First-principles data

With HSE06+D3, we obtain for Ca2OCl2 in P-3m1 an electron band mass of 0.83 m_e. Calculations on Sc3AlSe4Te2 in C2 with rVV10 (remark: doubtful) yield an electron band mass of 0.41 m_e. With r²SCAN, we obtain for Rb2SrZn2SeS3 in Cm an electron band mass of 0.29 m_e. Calculations on CsRbAg6Te4 in C2/m with GGA-PBEsol yield an electron band mass of 0.66 m_e. With GGA-PBEsol, we obtain for CsAcCl4 in Fd-3m an electron band mass of 0.94 m_e. Calculations on AgBO2 in I-42d with LDA yield an electron band mass of 0.51 m_e. With rVV10, we obtain for a sheet of WMo4Se10 in Cm (1 layer) an electron band mass of 0.54 m_e. With SOGGA, we obtain for Na5AuBrCl3 in Cm (remark: doubtful) an electron band mass of 0.57 m_e. Calculations on CsRb3OBr2 in Immm with r²SCAN yield an electron band mass of 0.41 m_e. With HISS, we obtain for an ultrathin sheet of YSiTe3 in P-31m (2 layers) an electron band mass of 0.32 m_e. Calculations on a sheet of Hf2SnS4Se2 in Cm (2 layers) with r²SCAN+D3(BJ) yield an electron band mass of 0.49 m_e. Calculations on Li2H6S3O in Cm with SG4 yield an electron band mass of 0.58 m_e.